DFT results

Q: What does r2SCAN give for a neutral K vacancy (site 1 of 2) in K3In2Br5 [I4/mmm] (30-atom cell, from the pure elements)?
A: The formation enthalpy is 3.53 eV.